near-interface In_P in the Al2O3/In-terminated InP(001) system (4.7 Å into the InP from interface 2, the lower cation-terminated (001) face of InP against Al2O3, at a site bonded to 4 In) was studied in TASK (remark: one site in one model; a metastable level in HSE06; the same calculation in HSE06 missed its lab check), where its +2/+1 CTL relative to the InP VBM equals 0.20 eV and its +1/0 CTL relative to the InP VBM equals 0.41 eV.